Simulation summary

[DFT (r2SCAN)] MoNb2W3 (space group P4/mmm): cell parameter a = 3.200 Å, lattice parameter c = 9.642 Å, density ρ = 14.01 g/cc, average nearest-neighbor distance ⟨dNN⟩ = 2.764 Å
[DFT (r2SCAN)] Ba2CaTe3 (space group P-3m1): cell parameter a = 4.830 Å, lattice parameter c = 11.88 Å, density ρ = 4.827 g/cc, average nearest-neighbor distance ⟨dNN⟩ = 3.386 Å